With HSE06, we obtain for AlCuIrHf (110) in F-43m (6.6 Å thick) a calculated electronic band gap of 0.00 eV.
Calculations on Ti4C (10-11) in R-3m (10.3 Å thick) with HSE06 yield a calculated electronic band gap of 0.00 eV.
With HSE06, we obtain for ordered AlP0.8Sb0.2 (100) in I-4 (8.8 Å thick) a calculated electronic band gap of 0.61 eV.
With r²SCAN, we obtain for a (010) film of Y2PtGa2 (about 8 Å thick (on the ordered crystal's own axes), with Ge for the outermost Ga) a calculated electronic band gap of 0.00 eV.
Calculations on Ni6Pd5Mn in Pmm2 with GGA-PBEsol yield a calculated electronic band gap of 0.00 eV.
With HSEsol+SOC, we obtain for the (110) surface of BaIrIn2 in Cmcm (12.3 Å film) a calculated electronic band gap of 0.00 eV.
Calculations on beta-molybdenum digermanide with WC yield a calculated electronic band gap of 0.00 eV. In experiments on MoGe2 (phase not stated), the band gap is 0 eV (metallic, no gap).
Calculations on the (10-10) surface of SrAu3 in R-3m (12.1 Å film) with GGA-PBEsol yield a calculated electronic band gap of 0.00 eV.
With HSE06, we obtain for Co2RhLa6 (11-20) in P-31m (7.0 Å thick) a calculated electronic band gap of 0.00 eV.
With HISS, we obtain for quicklime (10-11) in P63/mmc (8.3 Å thick) a calculated electronic band gap of 4.12 eV. When bulk CaO (Fm-3m) is measured, the band gap is 6.9 eV (direct, from optical data).
Calculations on Al6MoNb (010) in C2/m (9.7 Å thick) with LDA yield a calculated electronic band gap of 0.00 eV.
Calculations on Pd2CaGeSi (100) in I4mm (6.3 Å thick) with HSE06 yield a calculated electronic band gap of 0.00 eV.
Calculations on yttrium fluoroselenide in P63/mmc with HISS+SOC yield a calculated electronic band gap of 2.97 eV.
With HISS, we obtain for HgAg3Nb6 in Amm2 a calculated electronic band gap of 0.00 eV.
Calculations on lead selenide (10-10) in P63/mmc (14.6 Å thick) with LDA (remark: doubtful: the gap is so narrow that the bands may be crossed or inverted) yield a calculated electronic band gap of 0.11 eV. As measured, bulk PbSe (Fm-3m) has a band gap of 0.28 eV (direct).
With GGA-PBEsol, we obtain for Ag4Cs2BrCl5 in Amm2 a calculated electronic band gap of 2.23 eV.
With HISS, we obtain for Ga4BAs4Sb (11-20) in R3m (7.9 Å thick) a calculated electronic band gap of 1.60 eV.
Calculations on Ge2Si5 (100) in C2/m (H-terminated 15.7 Å slab) with r²SCAN yield a calculated electronic band gap of 1.07 eV.
Calculations on Au8Ge in I4/mmm with LDA yield a calculated electronic band gap of 0.00 eV.
With LDA, we obtain for Ni5Ir4 (110) in I4/mmm (11.0 Å thick) a calculated electronic band gap of 0.00 eV.
Calculations on HfBi2FeO6 (010) in P21/c (12.0 Å thick) with PBEsol+DMFT yield a calculated electronic band gap of 2.15 eV.
With HSE06, we obtain for NiPd6Cr2 (010) in Fmmm (11.1 Å thick) (remark: not the ground state) a calculated electronic band gap of 0.00 eV.
With r²SCAN+rVV10, we obtain for In6Ni3Pd (11-20) in P3m1 (8.8 Å thick) a calculated electronic band gap of 0.00 eV.
With HSE03, we obtain for the (001) surface of ScZr2Fe in Pnma (8.5 Å film) a calculated electronic band gap of 0.00 eV.